compound, theory, remark, 0 K thermochemical threshold energy [eV]
gas-phase CO⁺ formation via e⁻ + GeH2(CO) → GeH2 + CO⁺ + 2e⁻, r2SCAN-D4//ωB97X-D3(BJ), not checked against measurements, 14.89